Calculated properties

Calculations on MnScBiFeO6 (No. 146) with CHGNet 0.3.0 (machine-learned potential) (remark: doubtful: the cell and its end members may not have kept one structure) yield an energy of mixing from MnBi2FeO6 and MnSc2FeO6 in the R-3 structure of 21.37 meV/atom.